DFT results

TiSiO$_{4}$ (space group P2, monoclinic) by MACE-MPA-0 (machine-learned potential) => lowest optical phonon at the zone centre (negative if imaginary) 40.61 cm⁻¹
HfTiS$_{4}$ (space group P-4m2, tetragonal) by PBE => lattice constant a 4.302 Å, lattice constant c 6.294 Å, density 5.055 g/cm³, mean distance to the nearest neighbour 2.477 Å
ZrNb5N6 (space group R32), +1.5% biaxial strain in the (10-10) plane by r2SCAN => lattice constant c 16.95 Å, density 7.982 g/cm³, mean distance to the nearest neighbour 2.213 Å, shortest distance from Nb to its first shell of neighbours 2.197 Å, longest distance from Nb to its first shell of neighbours 2.261 Å, strain normal to the (10-10) plane -0.904 %
TiWAl6 (space group C2/m), +1.5% uniaxial strain along [010] by PBEsol => computed band gap 0.00 eV
VTaHfC$_{3}$ (space group P3m1, trigonal) by PBE => volume 11.0 Å³/atom
ZrSnS$_{4}$, 2D sheet, biaxially strained in plane by -0.5% by HSE06@PBE => ionization energy 7.17 eV
HfZr$_{3}$CN$_{3}$ (space group R3m, rhombohedral), +1% strain applied along the [1-100] axis by r2SCAN => lattice constant a 3.276 Å, lattice constant c 31.85 Å, density 8.573 g/cm³, mean distance to the nearest neighbour 2.277 Å, shortest distance from C to its first shell of neighbours 2.292 Å, longest distance from C to its first shell of neighbours 2.311 Å
LuYCo$_{4}$ (space group F-43m, cubic) by PBE => net magnetic moment 0.62 μB/atom
Ru$_{3}$IrO$_{8}$ (space group C2/m, monoclinic), ε$_{biax}$ = +1.5% in the (001) plane by MACE-MPA-0 (machine-learned potential) => energy relative to the unstrained cell 3.888 meV/atom, mean in-plane stress, positive in tension 3.849 GPa
Mg2AgCd (space group Fm-3m), +2% uniaxial strain along [111] by PET-MAD-S 1.6 (machine-learned potential) => volume 19.3 Å³/atom
Hf2VN3 (space group P-3m1) by PET-MAD-S 1.6 (machine-learned potential) => lowest optical phonon at the zone centre (negative if imaginary) 99.64 cm⁻¹
NiTi austenite by MACE-MPA-0 (machine-learned potential) => bulk modulus 139 GPa; vs experiment: bulk modulus 140 GPa (B2)